Formula & Space group & Functional & Remark & Result & measured \\
\hline
Co-Ni-Cu compound Co8Ni3Cu3 & P4/mmm, tetragonal & PBEsol+DMFT at 600 K with a fixed double counting, paramagnetic & - & PM-state E_gap (DMFT) 0.0 eV; DMFT quasiparticle mass enhancement m*/mb 2.2; γ per formula unit (DMFT) 156.7 mJ/(mol K²); largest instantaneous local magnetic moment along one axis from DMFT 1.64 μB; largest PM-state long-lived site magnetic moment along one axis calculated with DMFT 0.9 μB & - \\
lithium magnesium fluoride (LiMgF3) & R-3, rhombohedral & PBE0 & - & calculated min. direct gap 10.68 eV; ρ_calc 2.87 g/cm3; E_hull (compound itself excluded from the hull) 31 meV per atom & - \\
lanthanum manganese aluminum oxide (La3Mn2Al3O12) & R3, rhombohedral & r2SCAN & the magnetic order is undecided & net magnetization 0.10 Bohr magnetons per atom & - \\
laurionite (Pb(OH)Cl) & - & HSE06 & - & calculated min. direct gap 4.50 eV & - \\
AlSb2S2Br5 & P-1, triclinic & r2SCAN+D4 & - & calculated min. direct gap 2.52 eV & - \\
ordered LiGaSe1.5S0.5 & Pc, monoclinic & PBE & - & ρ_calc 3.78 g/cm3; E_hull (compound itself excluded from the hull) 1 meV per atom; atomisation energy per atom 3.37 eV/atom & - \\
yttrium magnesium sulfide (Y2MgS4) & Cmc21, orthorhombic & r2SCAN & - & ρ_calc 3.63 g/cm3; E_hull (compound itself excluded from the hull) 24 meV per atom; atomisation energy per atom 5.28 eV/atom & density 3.63 g/cm³ (MnY2S4 type, X-ray) \\
clinopyroxene NaMnGe2O6 & - & r2SCAN+U & - & E_hull after complete Na extraction 122 meV per atom & - \\
bismuth platinum oxide (Bi2Pt2O7) & Fd-3m, cubic & r2SCAN+rVV10 & - & net magnetization 0.00 Bohr magnetons per atom & - \\
lead copper fluoride (Pb2Cu2F15) & P-1, triclinic & PBE & - & ρ_calc 4.22 g/cm3; E_hull (compound itself excluded from the hull) 45 meV per atom; atomisation energy per atom 3.07 eV/atom & - \\
LiCo2BS4 & I-4 & r2SCAN & - & formation energy per atom -0.54 eV/atom & - \\
Sm-Ru compound SmRu5 & P6/mmm, hexagonal & PBE & - & K0 187 GPa & - \\
niobium iodide (NbI4) & Cc, monoclinic & HSE06 & - & calculated min. direct gap 0.95 eV & - \\
lithium barium vanadium oxide (LiBaVO4) & P63, hexagonal & r2SCAN+rVV10 & - & V/N 15.1 Å³ per atom & - \\
zhangpeishanite (BaClF) & - & PBE0 & - & formation energy per atom -3.48 eV/atom & - \\
EuRhH2 & P4/mmm & r2SCAN & - & formation energy per atom -0.60 eV/atom & - \\